Computed values

Crystal & Symmetry & Functional & Electronic part of the relative permittivity from the PBEsol functional \\
\hline
TlPb2Cl7 & C2/m & PBEsol, on the structure from r²SCAN+rVV10 & 4.74 \\